Calculated properties

According to r2SCAN+rVV10, tetragonal NiPtS₂ (P4₁, No. 76) has a calculated least direct gap of 0.22 eV.